DFT results

FeGa3 (iron trigallide) (P42/mnm), cobalt atom occupying an iron lattice site, 1 in 8 / DFT (PBEsol) / energy of substitution 0.0 eV
HfO10Sc4Ti (Cm), mercury atom occupying a scandium lattice site (site 1 of 4), 1 in 12 / DFT (PBEsol) / energy of substitution 10.3 eV
As3BGaIn (Imm2), carbon atom occupying an arsenic lattice site (next to 2 B), 1 in 15 / DFT (PBEsol) / energy of substitution 1.7 eV
GeO5SnSr (C2/c), bismuth atom occupying a germanium lattice site, 1 in 4 / r2SCAN+rVV10 / energy of substitution 4.2 eV
TiRh3 (Pm-3m), In substituting for Ti, 1 in 8 / SevenNet-l3i5 (machine-learned potential) / energy of substitution 1.4 eV
Mg3Nb6O11 (P-3m1), molybdenum atom occupying a niobium lattice site, 1 in 12 / DFT (r2SCAN) / energy of substitution 1.5 eV
CsMg4P2As (P4/mmm), Si substituting for As, 1 in 4 / DFT (r2SCAN) / energy of substitution 2.6 eV
Cd3SSe2 (P31m), phosphorus atom occupying a selenium lattice site (site 2 of 2), 1 in 12 / PET-OMat-S (machine-learned potential) / energy of substitution 1.6 eV
ordered ScP0.5As0.5 (P4/mmm), antimony atom occupying an arsenic lattice site, 1 in 8 / DFT (r2SCAN) / energy of substitution 1.5 eV
Pt2Si2TiZr (P-4m2), gallium atom occupying a silicon lattice site (site 2 of 2), 1 in 8 / DFT (PBEsol) / energy of substitution 0.8 eV
As2In7P2Sb3 (I-4m2), sulfur atom occupying an antimony lattice site (site 1 of 2), 1 in 6 / hybrid DFT (HSE06) / energy of substitution -0.1 eV
Pb4SSe4Sn (R3m), chlorine atom occupying a sulfur lattice site, 1 in 4 / hybrid DFT (HSE06) / energy of substitution -0.2 eV